DFT results

At the r²SCAN level, AgAsSe (space group Pnma) (remark: doubtful) shows a refractive index at 589 nm of 3.410.
At the r²SCAN level, PdAuCu2Sn2 (space group Imma) shows a refractive index at 589 nm of 1.758 and an extinction coefficient at 193 nm of 1.806.
At the r²SCAN level, D03 Ta3W (remark: doubtful: two programs disagree under PBEsol) shows a refractive index at 589 nm of 2.898, an extinction coefficient at 589 nm of 2.467, a refractive index at 193 nm of 1.576 and an extinction coefficient at 193 nm of 3.689.
At the GGA-PBEsol level, Nb2RuV3 (space group Cmmm, No. 65) (remark: doubtful: two programs disagree under PBEsol) shows a refractive index at 589 nm of 3.053 and an extinction coefficient at 589 nm of 3.951.
According to GGA-PBEsol, ordered Mg0.25Cd1.75Si (space group P-43m, No. 215) (remark: doubtful) has a refractive index at 589 nm of 4.575, an extinction coefficient at 589 nm of 3.870 and a refractive index at 193 nm of 0.427.
At the LAK level, IrPb2Sn2 (space group Pnc2, No. 30) (remark: doubtful) shows a refractive index at 589 nm of 2.830 and an extinction coefficient at 589 nm of 3.552.
According to GGA-PBEsol, P-site Sb (site 3 of 3) in AgCa2Cu3P4 (space group P-4m2, No. 115) (dopant: Sb, 25%) (remark: doubtful) has a refractive index at 589 nm of 3.158.
At the GGA-PBEsol level, Ag7Au4In4Ni (space group P-43m, No. 215) (remark: doubtful) shows a refractive index at 589 nm of 1.659 and a refractive index at 193 nm of 1.197.
At the r²SCAN level, Ag2Ga2Mg2Zr (space group C2/m, No. 12) (remark: doubtful) shows a refractive index at 589 nm of 3.538.
According to r²SCAN, LiRhSe2 (space group P-3m1) (remark: doubtful: the k-mesh, or the interpolation on it, may be too coarse) has a refractive index at 589 nm of 3.711 and an extinction coefficient at 193 nm of 1.700.
According to r²SCAN, OZn has a refractive index at 589 nm of 1.975, a refractive index at 193 nm of 2.069 and an extinction coefficient at 193 nm of 0.415. Measurements on it find a refractive index of 2.013 (zincite, at 589 nm).
According to HSE, As3Au8Cs2PRb2 (space group C222, No. 21) (remark: doubtful) has a refractive index at 589 nm of 4.374.